Calculated properties

compound & symmetry & system & theory & average DOS within approximately ±0.2 eV of the Fermi level [states/eV per atom] \\
\hline
rock-salt titanium(IV) carbide & No. 225 & - & WC & 0.149 \\
cubic RhMo$_3$ & No. 223 & - & TM & 1.329 \\
tetragonal RuW$_2$Mo$_3$ & No. 123 & fixed Ta$_3$W$_2$Ru cell & optB88-vdW & 1.056 \\
tetragonal Al$_5$Ru$_3$ & No. 99 & - & WC & 0.599 \\